Simulation summary

Within r2SCAN+rVV10, a Pm-3n Mo3Ge (100)/Fm-3m NbN (100) stack is found to have an ideal work of separation of 2.95 J/m², a shortest nearest-neighbor distance across the interface of 2.15 Å and a contact potential difference of 1.07 eV.
Within r2SCAN+rVV10, P63/mmc CuS(0001) on I4/mmm WSi2(001) is found to have an ideal work of separation of 1.90 J/m², a shortest nearest-neighbor distance across the interface of 2.24 Å and a contact potential difference of 1.03 eV.
a Pm-3m PrMg (100)/Imm2 Cu2GeTe3 (010) stack was studied in r2SCAN+rVV10, where its ideal work of separation equals 2.43 J/m², its shortest nearest-neighbor distance across the interface equals 2.84 Å and its contact potential difference equals -2.05 eV.
Within r2SCAN+rVV10, an I-42d CuInSe2 (110)/Pna2_1 BiInO3 (100) stack is found to have an ideal work of separation of 0.94 J/m², a shortest nearest-neighbor distance across the interface of 1.98 Å and an interface dipole (ID) of 0.35 eV.
Within r2SCAN+rVV10, the Ru (0001)–Y2Si2O7 (110) interface (remark: this method failed a lab check: a work of adhesion's change between two substrates) is found to have an ideal work of separation of 1.22 J/m², an effective work of adhesion min(W_sep, 2γ_metal) of 1.22 J/m² and a contact angle θ of 129 deg.
Within r2SCAN+rVV10, a P2_12_12_1 BaSiO3 (001)/F-43m ZnS (110) stack is found to have an ideal work of separation of 0.87 J/m², a shortest nearest-neighbor distance across the interface of 2.01 Å and an interface dipole (ID) of -2.33 eV.
a Pm-3m YPd3 (100)/Pnma PtSi (011) stack was studied in r2SCAN+rVV10, where its ideal work of separation equals 3.51 J/m², its shortest nearest-neighbor distance across the interface equals 2.27 Å and its contact potential difference equals -0.25 eV.
a P-62m TaN (10-10)/R-3c Fe2O3 (0001) stack was studied in r2SCAN+rVV10 (remark: this method failed a lab check: work of separation), where its ideal work of separation equals 4.09 J/m².
Within r2SCAN+rVV10, a Pbca ZnSb (100)/Pnma Sb2Se3 (101) stack is found to have an ideal work of separation of 0.31 J/m², a shortest nearest-neighbor distance across the interface of 2.46 Å and an interface dipole (ID) of -0.11 eV.
Within r2SCAN+rVV10, an I-4 Ni3P (110)/R-3m SrSn2As2 (0001) stack is found to have an ideal work of separation of 1.23 J/m², a shortest nearest-neighbor distance across the interface of 2.47 Å and a contact potential difference of 1.10 eV.
Within r2SCAN+rVV10, a P4/mmm TiAl (110)/P-4m2 AlInAs2 (100) [zincblende (110)] stack (remark: this method failed a lab check: work of separation) is found to have an ideal work of separation of 1.66 J/m².
a Fddd SrN6 (011)/Pn-3m Cu2O (110) stack was studied in r2SCAN+rVV10, where its ideal work of separation equals 0.67 J/m², its shortest nearest-neighbor distance across the interface equals 1.83 Å and its interface dipole (ID) equals -0.12 eV.